compound  space group  case  method  remark  result
MnPb2  I4/mcm  -  PBEsol+DMFT  -  largest long-lived d-shell local moment in the paramagnetic state 3.612 μB; maximum short-time (τ = 0) d-shell moment 3.731 μB
FeMn4  I4/m  pressure: 12 GPa  r2SCAN+SOC  -  theoretical energy gap 0.00 eV
CdHgZn2Se4  P-42m  +4.5% shear strain between [110] and [001]  MACE-MPA-0 (machine-learned potential)  -  lowest optical phonon frequency at Γ (imaginary shown as negative) 29.17 cm⁻¹
Sc2ZnAg  Fm-3m  -  rVV10  -  average DOS within approximately ±0.2 eV of the Fermi level 1.049 states/eV per atom; avg. Fermi velocity vF 3.216 10⁵ m/s
K2SnSe3  P-1  -  GGA-PBEsol  -  lowest optical phonon frequency at Γ (imaginary shown as negative) 35.52 cm⁻¹; average high-frequency dielectric constant 4.825; n_avg (long-wavelength limit, mean over directions) 2.197
AuPd2Zn  P4/mmm  -  GGA-PBEsol  -  incompressibility 174 GPa
SiGe  P-6m2  -  LAK  -  volume per atom 22.2 Å³/atom
NbAu2  P6/mmm  pressure: 8 GPa  HSE  without LO-TO splitting  highest phonon wavenumber at q = 0 (without LO–TO splitting) 185 cm⁻¹
RbK3N4F2  Cm  pressure: 15 GPa  HSE  -  theoretical energy gap 0.00 eV
AgIn2PSe2  I-4m2  -  HSE12s  -  theoretical minimum vertical band gap 0.971 eV
LaPd5Al2  I4/mmm  -  r²SCAN  without LO-TO splitting  highest phonon wavenumber at q = 0 (without LO–TO splitting) 324 cm⁻¹
Ge2Sn4SiC  Amm2  +1.6% uniaxial strain along [100]  r²SCAN  -  volume per atom 25.3 Å³/atom
Nb3SeTe8  C2/m  -  r2SCAN+D3(BJ)  -  average DOS within approximately ±0.4 eV of the Fermi level 0.636 states/eV per atom
AgRh4Ti5  P4/mmm  -  PET-OMat-S (machine-learned potential)  -  lowest optical phonon frequency at Γ (imaginary shown as negative) 44.90 cm⁻¹
Mn2F3I  Cm  -  HSE06+D3  not the ground state; without LO-TO splitting  highest phonon wavenumber at q = 0 (without LO–TO splitting) 472 cm⁻¹
WO3  Pm-3m  +1.2% biaxial strain in the (111) plane  SevenNet-l3i5 (machine-learned potential)  -  energy relative to the unstrained structure 3.354 meV per atom; average in-plane stress (σxx + σyy)/2 (tensile > 0) 3.099 GPa